Computed values

Formula; Symmetry; Theory; E_f [eV per atom]
CaScPu2O8; Pmmn; DFT-r2SCAN; -3.13
Tl4GeCl6; Cc; r²SCAN+rVV10; -1.11
ordered Cs1.5K0.5ThS3; C2/m; r²SCAN+rVV10; -1.94
FrNiPS4; I4/mcm; r²SCAN+rVV10; -0.71
cadmium fluoride (Cd3F4); Cmmm; DFT-r2SCAN; -2.09
ordered Rb0.5Na0.5PbI3; R3; r²SCAN+rVV10; -1.04
intermetallic MgRh3In2; Cmmm; DFT-r2SCAN; -0.58
C7H6N4NiS2; P21/c; r²SCAN+rVV10; 0.02
silver gold chloride (AgAuCl2); C2/m; r²SCAN+rVV10; -0.45
BaAu2GeSe2S2; C2; r²SCAN+rVV10; -0.81
intermetallic Y3Rh2IrZn3; P-62m; DFT-r2SCAN; -0.72
Ag4ZnGa7; P-3m1; DFT-r2SCAN; 0.05
CuAuSn3; P-1; DFT-r2SCAN; 0.06
indium hafnium ruthenium oxide (InHfRuO6); P4_2nm; DFT-r2SCAN; -2.14
barium zinc hydride (Ba2ZnH6); Fm-3m; DFT-r2SCAN; -0.48
FeZnP2O7; P2_1/c; r²SCAN+U; -2.25
tantalum palladium telluride (Ta2PdTe5); Cmcm; r²SCAN+rVV10; -0.42
intermetallic SrCu2Ga2; I4/mmm; DFT-r2SCAN; -0.27
intermetallic NbAgAu4; P4/mmm; DFT-r2SCAN; -0.11
YCu3O2(SeO3)2Cl; Pmmn; DFT-r2SCAN; -1.38
yttrium rhodium fluoride (YRhF6); R-3; DFT-r2SCAN; -3.08
intermetallic ScHf7; Immm; DFT-r2SCAN; 0.02
SnInO2F; P4mm; r²SCAN+rVV10; -1.90
anilite Cu7S4; -; DFT-r2SCAN; -0.24